| compound | symmetry | theory | result |
|---|---|---|---|
| AsNV3 | No. 63 | DFT (r2SCAN) | volume 12 Å³/atom |
| Hf3NiCu2Ga3 | P-62m | DFT (r2SCAN) | mass density 11.04 g/cc; signed distance to the hull of all other phases (positive above) -4 meV atom⁻¹; atomisation energy per atom 4.98 eV per atom; DOS at EF 0.32 per eV per atom |
| Be2FeN2 | P-3m1 | DFT (r2SCAN) | mass density 4.47 g/cc; signed distance to the hull of all other phases (positive above) 161 meV atom⁻¹; atomisation energy per atom 5.06 eV per atom |
| ordered Na0.5Li0.5BeF3 | No. 15 | r²SCAN+rVV10 | magnetization M 0.0 Bohr magnetons per atom |
| I6NaY2 | No. 149 | r²SCAN+rVV10 | volume 39 Å³/atom |
| MnFeIn2O6 | P1 | r²SCAN+U | magnetization M 0.1 Bohr magnetons per atom |
| Rb2CoMnO4 | I-4 | r²SCAN+U | volume 16 Å³/atom |
| LiTiMnH6 | F-43m | DFT (r2SCAN) | mass density 3.43 g/cc; signed distance to the hull of all other phases (positive above) -9 meV atom⁻¹; atomisation energy per atom 2.93 eV per atom |